We ran r²SCAN+rVV10 on a surface Mo atom (bonded to 10 Mo, and to S of the adsorbate; level with the adsorbate-free surface's top heavy atom) beside reacted SF6 (split into S (on Mo) and 6 × F (on Mo)) on bare (110)-oriented molybdenum surface (surface coverage 0.89 nm⁻²) (remark: other products may be lower) and found that its minimum Mo–Mo bond length is 2.56 Å, its largest bonded Mo–Mo distance is 3.29 Å and its surface–adsorbate Mo–S bond length is 2.38 Å.